Within DFT (r2SCAN), Rb4LiCd3F12 (Im-3m) is found to have a Cd–F nearest-neighbor distance of 2.16 Å, a Li–F nearest-neighbor distance of 2.16 Å and a Rb–F nearest-neighbor distance of 3.06 Å.